r2SCAN ΔSCF gives a metal with a share of the trapped electrons at interstitial H (charge -1; with two electrons trapped on metals) in amorphous oxide of In and Ga in the atomic ratio 2:1 (remark: not checked against measurements; a learned potential made the glass; some sites may ionize in a larger cell; some sites aren't minima in HSE06; some sites include a lasting rearrangement of the glass; most sites are probably less stable than at charge +1) an In 3d XPS BE shift variability between sites where the probed atom is In (1 SD, n = 48) of 0.27 eV.

r2SCAN ΔSCF on r2SCAN+rVV10 geometries gives a C atom (bonded to H, N and 2 C; one of 2 alike) of intact adsorbed SiH3(NiPr2) on TiN(100) (clean surface) (0.86 nm⁻² coverage) (remark: not checked against measurements) an initial-state part of the C 1s shift (relative to C bonded to H, N and 2 C in gaseous SiH3(NiPr2), after adding the adsorbate-free surface's work function) of -0.22 eV.

r2SCAN+rVV10 gives the reaction O-H* + SiI4 → O-SiI3* + HI (first ligand exchange) on hydroxylated α-phase Al2O3(0001) at 15.3 bridging OH per nm² (1.37 nm² surface cell) a Δμz per cell (z outward, surface after the step minus surface before, any gaseous product removed) of -0.46 e Å.

harmonic transition-state theory on rev-vdW-DF2 predicts that the reaction Zr(CH3)Cp2Cl* + H* → ZrCp2Cl* + CH4* on Al-terminated D023-ZrAl3(110) (remark: this method missed its lab check on barriers; a lower minimum lies just before the saddle) has a log10 of the forward reaction rate per site in s⁻¹ at unit coverages and 200 °C of 4.9, a log10 of the forward reaction rate per site in s⁻¹ at unit coverages and 300 °C of 6.2 and a log10 of the forward reaction rate per site in s⁻¹ at unit coverages and 400 °C of 7.0.

rev-vdW-DF2 predicts that CH2CHCH* dissociation to CHCHCH* + H* on the (100) face of Ni-terminated δ-Ni2Si, axes chosen so that b < a < c, carrying 15.3 Si per nm² (1.05 nm² surface supercell) (remark: not checked against measurements; the surface itself rearranges) has a reaction energy for separately adsorbed reactants and products of 0.27 eV.

DFT (r2SCAN) gives Pt_i at the Lomer dislocation in Si (Fd-3m) (Burgers vector 1/2⟨110⟩, line along ⟨110⟩, glide plane (001), core structure: 5/7 ring, one defect per 15.4 Å of line) (remark: the crystal between the cell's cores is strongly sheared) a nearest-neighbor distance of Pt in bulk, q = 0 of 2.40 Å, a Löwdin atomic charge on Pt in the bulk (q = 0) of 0.32 e and a relaxation volume in the bulk, charge state 0 of 14.0 Å³.

RPBE predicts that an ordered alloy with germanium at a site fraction x = 1/16 on the tungsten sublattice of W (Im-3m) (charge-neutral W15Ge cell with Pm-3m symmetry, uniaxial tensile loading along [100], all other stress components relaxed to zero) (remark: not checked against measurements; earlier instabilities weren't tested) has an ideal tensile strength (first maximum of the true stress) of 21.7 GPa, an engineering strain corresponding to the ideal tensile strength of 13.8 % and a relative change in theoretical tensile strength σth vs. the pure host of -20.6 %.

optB88-vdW//rev-vdW-DF2 predicts that the reaction Ru(C2H5)Cp(CO)2* → RuCp(CO)2* + C2H5* on Ru(10-15) precovered with 1.8 (Cp) per nm² (1.69 nm² surface supercell) (remark: the same calculation in rev-vdW-DF2 missed its lab check on clean surfaces' barriers; the barrier may be far too high, as the path may not begin at the reactant's lowest pose) has an intrinsic activation energy of the surface step, from the adsorbed reactant of 1.11 eV and an Ea,app (from the gas-phase reactant) of -2.09 eV.

PBEsol on HSE06 geometries predicts that a complex of carbon on the silicon site and sulfur on the oxygen site (C_Si–S_O) in low quartz (SiO2) (charge -1, spin 1/2, about C1 symmetry, nucleus: O with 1 C at 1.33 Å and 1 Si at 1.60 Å, 1.33 Å from the atom with the most spin) (remark: a lower, rearranged state exists) has an isotropic ¹⁷O HFCC of -69.9 MHz, an electron–nuclear dipolar coupling constant T for ¹⁷O (A∥ = A_iso + 2T) of -14.1 MHz, a nuclear quadrupole coupling constant of ¹⁷O of -9.77 MHz and a net unpaired spin inside the atomic Voronoi polyhedron of 0.093 electrons.

rev-vdW-DF2 predicts that the band of the antisymmetric Hf-O stretch of O bonded to two Hf (one mode per cell) at the reacting site after the step HfCl3* → HfCl2* + Cl* (earlier: HfCl4 dissociates at its bond to Cl) on clean (-111) facet of m-HfO2 (1.3 nm² supercell) (remark: not checked against measurements; the product may have lower forms) has a per-cell infrared absorption intensity for light polarized normal to the surface of 120 km/mol.

r2SCAN+rVV10 predicts that a C atom (bonded to H, 2 C and Hf) of intact adsorbed HfCp(NMe2)3 on hydroxylated wurtzite ZnO(0001), with 5.6 bridging OH per nm² (coverage 0.92 per nm²) (remark: the slab has an unscreened polarization field; partly dissociated, with a bond stretched by over 18%; a bond of the surface opens) has a carbon–hydrogen bond length of 1.09 Å, a length of the shortest carbon–carbon bond of 1.43 Å, a maximum C–C bond length of 1.44 Å, a carbon–hafnium bond length of 2.46 Å and a Δz above the uppermost heavy atom of the adsorbate-free surface of 1.5 Å.

r2SCAN+rVV10 gives (P, Li) co-doped rutile TiO2 with 3 P and 1 Li on Ti sites in 16 formula units (stress-free P1 structure, lowest-energy arrangement identified) (remark: not checked against measurements; the rutile cell can't hold a distortion that may lower it) a theoretical VBM–CBM gap of 2.66 eV.

rev-vdW-DF2 predicts that Al/Rh-terminated RhAl(110) with one outermost Al atom replaced by Ir has a height of the iridium atom over the uppermost atoms of the pristine surface of -0.01 Å, a distance of Ir from the ideal lattice position of 0.01 Å, a shortest Ir–Rh distance of 2.64 Å, a shortest Ir–Al distance of 2.81 Å, a partial charge on Ir from Bader analysis of -0.60 e and a maximum relaxation distance of any host atom of 0.18 Å.

rev-vdW-DF2 predicts that acacH* → acac* + H* on Co/Si-terminated CoSi2(110) (Hacac: acetylacetone (enol), acac: acetylacetonate) has a TS O···H distance (bond cleavage) of 1.30 Å, a ν_imag of the transition state (magnitude, slab frozen) of 1359 cm⁻¹, a net charge on the adsorbate at the saddle point (Bader partitioning) of -1.98 e and a ZPVE correction to the forward barrier height of -0.16 eV.

hybrid DFT (HSE06) gives a complex of a gallium-on-arsenic antisite and sulfur on the arsenic site (Ga_As–S_As) in GaAs (most stable geometry for each charge state) a ΔEf (q = -1, EF = E_VBM) at a hydrostatic volume change ΔV/V0 = -1.5% of 18 meV, a ΔEf (q = -1, EF = E_VBM) at a hydrostatic volume change ΔV/V0 = +1.5% of -22 meV, an E_f(ε) − E_f(0) for charge state q = -1 with EF at the VBM, biaxial strain ε = -2% in the (001) plane, most favorable orientation of -84 meV, an E_f(ε) − E_f(0) for charge state q = -1 with EF at the VBM, biaxial strain ε = +2% in the (001) plane, most favorable orientation of -193 meV, a formation enthalpy change of the defect in charge state -1 with uniaxial loading along [110] to -1% strain, preferred orientation, Fermi energy at the valence-band edge of -60 meV and a formation enthalpy change of the defect in charge state -1 with uniaxial loading along [110] to +1% strain, preferred orientation, Fermi energy at the valence-band edge of -49 meV.

hybrid DFT (HSE06) predicts that nickel on the zirconium site (Ni_Zr) in monoclinic ZrO2 (charge -2, spin 1, about C1 symmetry, nucleus: Zr with 7 O at 1.97 to 2.33 Å, 3.8 Å from the atom with the most spin) has a net unpaired spin inside the atomic Voronoi polyhedron of 0.005 electrons, a Ns↑ − Ns↓ in the atom's PAW sphere of 0.001 electrons and a Nd↑ − Nd↓ in the atom's PAW sphere of 0.004 electrons.

LDA on r2SCAN+rVV10 geometries predicts that Zr_Al at the 180° domain wall parallel to (21-30) in hexagonal wurtzite AlN (IDB* domain wall, kink-to-kink distance 2½ cells, step carried by the kinks already present, charge state q = +1, planar defect density of 1 per 123 Å² of wall) (remark: not checked against measurements; uncorrected for its images' field, which can attract the wall) has an energy barrier for the domain wall to step through the defect in the easier direction of 0.961 eV, a domain-wall step barrier through the defect, harder direction of 0.970 eV, an overall energy barrier for the domain wall to pass the defect, easier direction of 1.541 eV and an overall barrier to wall passage through the defect, higher-barrier direction of 1.542 eV.

rev-vdW-DF2 predicts that Ni(iPr-dad)2 adsorbed on Ni/Si-terminated NiSi(111) precovered with 3.9 Cl per nm² (1.54 nm² cell, iPr-dad: 1,4-diisopropyl-1,4-diazabutadiene) (remark: this method missed its lab check on clean surfaces; includes a transfer of charge that depends on the cell, and is probably overstated; the search may have missed a lower arrangement of the layer) has an adsorption energy, with more negative values meaning stronger binding of -1.39 eV.

DFT (r2SCAN) predicts that diamond (Fd-3m) with Al on 0.781% of the C sites (1.4×10²¹ cm⁻³) (periodic array of neutral dopants, at the undoped r2SCAN lattice, site symmetry -43m) (remark: not checked against measurements) has a mean radius R1 of the first coordination shell of Al of 1.774 Å, a distance of Al from the ideal lattice position of 0.00 Å, a net magnetisation per impurity atom of 0.81 Bohr magnetons and an average distance from the original host atom to its nearest neighbors before substitution of 1.541 Å.

DFT (r2SCAN) predicts that Ta substituting for Al at the Σ3 (111)[1-10] symmetric tilt grain boundary in CsCl-type IrAl (most stable site, one solute atom per 0.62 nm²) has a nearest Ir neighbour distance from the Ta solute of 2.75 Å, a nearest Al neighbour distance from the Ta solute of 3.15 Å, a Bader charge of the Ta solute of 1.68 e and a Voronoi volume of the Ta solute of 17.4 Å³.

HSE06 on r2SCAN geometries predicts that an O atom (neighbours Zn at 1.97 Å (which has 4 O), Zn at 2.11 Å (4 O), In at 2.18 Å (5 O), In at 2.26 Å (6 O); 2.54 Å from the defect) at interstitial H (charge -1; as H on metal; nearest metals Zn at 1.6 Å, In at 1.9 Å, Zn at 2.4 Å, Zn at 3.1 Å and Zn at 3.4 Å) in amorphous In-Zn oxide (In:Zn = 1:3) (remark: such values missed their lab check; a learned potential made the glass; usually not the lowest form at this charge; the sign means little, as η is near 1) has a C_Q(¹⁷O) of -2.04 MHz and an electric-field-gradient (EFG) asymmetry η of 0.85.

PBEsol (partly with r2SCAN force constants) + T-matrix and Boltzmann transport gives B on Si's site in beta-Si3N4 (P63/m) (neutral, 1 unpaired electron, 1e20 defects/cm³, averaged over directions) (remark: the same calculation in r2SCAN missed its lab check; leaves out scattering by the defect's spin or reorientation; this method makes the pure crystal's conductivity far too high; sensitive to a small gap between the defect's levels) a LTC at 300 K with the defect modelled solely by its mass difference ΔM of 147 W m⁻¹ K⁻¹ and a phonon thermal conductivity at 300 K with defect-induced force-constant changes but no mass difference of 118 W m⁻¹ K⁻¹.

hybrid DFT (HSE06) predicts that a complex of carbon on the oxygen site and magnesium on the gallium site (C_O–Mg_Ga) in beta-Ga2O3 (charge 0, spin 1/2, on the O site with 3 Ga at a mean 1.91 Å and the Ga site with 6 O at a mean 2.00 Å, about C1 symmetry, nucleus: O with 1 C at 1.42 Å and 2 Ga at 1.91 to 2.17 Å, 1.42 Å from the atom with the most spin) has a ¹⁷O A-tensor eigenvalue of smallest magnitude of 5.17 MHz, a ¹⁷O HFC principal value Aii (second largest in magnitude) of 7.01 MHz, a largest-magnitude principal value of the ¹⁷O hyperfine tensor of -62.3 MHz and a core correction A1c to the ¹⁷O Fermi-contact hyperfine coupling of 18.0 MHz.

HSE06 (partly with r2SCAN force constants) + T-matrix and Boltzmann transport gives cobalt on the gallium site (Co_Ga) in ZnInGaO4 (R3m) (chemically ordered model, uncharged defects at 1E20/cm³, 2 unpaired e⁻ per defect) (remark: the same calculation in r2SCAN missed its lab check; leaves out scattering by the defect's spin or reorientation; the real, disordered material conducts heat much less well) an average phonon-defect scattering rate at 1.5 THz due to the mass difference only of 0.012 ns⁻¹.